Simulation summary

[DD-r²SCANH] GeAl2O4 (Ama2): calculated widest DOS gap near the Fermi level EF = 6.807 eV, calculated E_gap (HOMO-LUMO) = 6.807 eV
[PBEsol] V6MnIn (Pm-3), Mn-site Cu (Cu_Mn), 1 in 4: ΔE_sub = 0.65 eV
[PBEsol] SrMg2Sn2 (Cmme), Sn-site Pb (PbSn) (4-fold site), 1 in 12: unit-cell edge length a = 6.694 Å, unit-cell edge length b = 6.755 Å, cell length c = 12.15 Å, average bond length at the dopant site (4 nearest neighbors) = 2.932 Å, relative change in volume per atom = 0.528 %
[PET-MAD-S 1.6 (machine-learned potential)] Nb2VC2 (C2/m): bulk modulus K = 225 GPa
[v2-sregTM] La6RhSb2 (P31m), neutral N interstitial defect (N_i), 27-atom cell: density of electronic states g(E) within roughly 0.4 eV on either side of the Fermi level = 1.067 states/eV per atom
[PET-OMat-S+D3(BJ) (machine-learned potential)] ordered Cs0.4Na0.2Li0.4Br (C2/m): GH = 8.35 GPa, isotropic Young's modulus in the Voigt–Reuss–Hill (VRH) scheme = 21.35 GPa, Γ-point frequency of the computational cell's topmost phonon branch = 341.5 cm^-1, Poisson's ratio νH in the Hill approximation = 0.278, polycrystalline P-wave velocity = 2.714 km s⁻¹, S-wave velocity of the polycrystalline material = 1.506 km s⁻¹
[PBEsol] Mg2CdS2Se (Cmc2_1): formation energy from the elements = -1.11 eV/atom
[TM] RuCo2NiRh2Al6 (Pmm2) (remark: doubtful: it includes the strain energy of another functional's geometry): energy of mixing ΔE_mix (reference states: RuCo2Ni3Al6 and RuCo2Rh3Al6, both in space group Pmm2) = 9.349 meV/atom
[HSE06] Nb2IrPdSi2 (Pmc21), Ge substituting for Si (site 1 of 2), 1 in 8: density of electronic states g(E) within roughly 0.4 eV on either side of the Fermi level = 0.363 states/eV per atom
[HSE06] TaNbSbO7F (Amm2): formation energy from the elements = -2.48 eV/atom
[SevenNet-l3i5 (machine-learned potential)] BaCo2Ga9 (P6/mmm), neutral Ga antisite on the Co site (GaCo), 24-atom cell, from the pure elements: E_f = 1.94 eV
[PBEsol] ordered Y3In0.75Al0.25 (P4/mmm), In-site Zn (ZnIn) (site 2 of 2), 1 in 6: ΔE_sub = 1.16 eV
[r²SCAN+rVV10] Mn2Al (I4/mmm): density of electronic states g(E) within roughly 0.4 eV on either side of the Fermi level = 0.777 states/eV per atom
[optB86b-vdW] Pb2CdSTe2 (P-3m1), (11-20) surface, 13.0 Å film (remark: doubtful: the cells may differ in a second way, such as a distortion that only some of them made, so their differences needn't come from the stated change): ionization potential = 4.94 eV
[vdW-DF3-opt2] HfZr2S6 (R-3), sheet, 2 layers: electron affinity (EA) = 5.47 eV
[TASK] TiPdSi (010) (Pnma), 7.5 Å film: E_vac − EF = 4.07 eV
[PBEsol+DMFT] SrAgVTe3 (P21/m), (010) surface, 6.3 Å film: largest long-lived d-shell local moment in the paramagnetic state = 2.579 μ_B, largest instantaneous d-shell magnetic moment = 2.892 μ_B
[rVV10] TaNb2WSe8 (Pmm2), neutral Se-site vacancy (VSe) (next to 1 Nb and 2 Ta), 24-atom cell, from the pure elements: E_f = 2.19 eV
[PBEsol+DMFT] W5Cr3N8 (P3m1): largest long-lived d-shell local moment in the paramagnetic state = 1.928 μ_B, largest instantaneous d-shell magnetic moment = 2.487 μ_B
[BEEF-vdW] MgLuAlO4 (R3m), (11-20) surface, 8.4 Å film (remark: doubtful: it includes the strain energy of another functional's geometry): E_surf = 1.16 J m⁻²
[PBEsol] Ti3Ru3Ni2Al2 (Amm2): Debye temperature from elastic constants = 488.7 K
[r2SCAN] ordered La3GeTe1.5S0.5 (P-1), neutral La-site vacancy (VLa) (next to 1 Ge, 2 S and 3 Te), 36-atom cell: average outward relaxation of the first-neighbor shell around the defect = 0.100 Å, max. displacement of host atoms = 0.218 Å
[r2SCAN] ScRhGe (010) (Pnma), 4.1 Å film: density of electronic states g(E) within roughly 0.2 eV on either side of the Fermi level = 0.776 states/eV per atom
[r2SCAN] HfAu2Al (Fm-3m), Au-site Pt (PtAu), 1 in 16 (remark: doubtful): density of electronic states g(E) within roughly 0.4 eV on either side of the Fermi level = 0.249 states/eV per atom